HSE06 predicts that a germanium-for-tellurium substitution (GeTe) in α-MoTe2 (remark: a further charge may be stable) has a highest stable charge state of 0.00 e. DD-RSH-CAM gives a lead-for-boron substitution (PbB) in hexagonal BN (remark: this method missed its lab check) a highest stable charge state of 1 e. r2SCAN+rVV10 with HSE06 band edges predicts that a bromine-for-sulfur substitution (BrS) in 2H-WS2 (remark: this method missed its lab check) has a highest stable charge state of 1 e and a lowest charge state that is stable of 0.00 e. HSE06 predicts that silver in an interstitial position (Ag_i) in diamond cubic Si (remark: a lower state may be missing; this method missed its lab check) has a highest stable charge state of 1 e and a lowest charge state that is stable of 0.00 e. r2SCAN with HSE06 band edges gives Ta on Mg's site in rutile MgF2 (space group P42/mnm) a highest stable charge state of 3 e and a lowest charge state that is stable of 0.00 e. r2SCAN with HSE06 band edges gives copper in an interstitial position (Cu_i) in cubic TiSrO3 (remark: a further charge may be stable; a lower state may be missing) a highest stable charge state of 3 e and a lowest charge state that is stable of 0.00 e. r2SCAN with HSE06 band edges gives an arsenic-for-beryllium substitution (AsBe) in wurtzite BeO (remark: a further charge may be stable) a highest stable charge state of 3 e and a lowest charge state that is stable of -5 e. DD-RSH-CAM gives interstitial Zn in 3C-SiC (space group F-43m) (remark: a further charge may be stable; a lower state may be missing; this method missed its lab check) a highest stable charge state of 2 e and a lowest charge state that is stable of 0.00 e.